DFT results

crystal  symmetry  case  theory  remark  result
rutile GeO2  P42/mnm  N on O's site next to N on O's site, charge +1, spin 1/2, about C1 symmetry  DD-PBE0 on HSE06 geometries  this charge is never the stable one  total germanium spin population 0.04 electrons; total nitrogen spin population 0.81 electrons; total oxygen spin population 0.15 electrons
Ge  -  vanadium in an interstitial position, at the measured lattice, charge +1, spin 2, about Td symmetry  PBEsol on HSE06 geometries  not a gapped ground state in this method  total germanium spin population 1.56 electrons; total vanadium spin population 2.44 electrons
alpha-quartz SiO₂  #154  Hf–Ge complex (HfSi–GeSi), charge -1, spin 1/2, about C1 symmetry  HSE06  a lower, rearranged state exists  total germanium spin population 0.54 electrons; total hafnium spin population 0.00 electrons; total oxygen spin population 0.44 electrons; total silicon spin population 0.02 electrons
monoclinic ZrO₂  -  vacancy–Ge complex (VO–GeZr), charge -1, spin 1/2, on the O site with 3 Zr at a mean 2.09 Å, about C1 symmetry  PBEsol on HSE06 geometries  -  total germanium spin population 0.41 electrons; total oxygen spin population 0.29 electrons; total zirconium spin population 0.31 electrons